Simulation summary

bismuth niobate (BiNbO₄) (space group #15) by r2SCAN => constant-volume specific heat (Cv, 298 K) 0.325 J g⁻¹ K⁻¹
Mg4MnO5 (space group C2/m) by r2SCAN+U => constant-volume specific heat (Cv, 298 K) 0.820 J g⁻¹ K⁻¹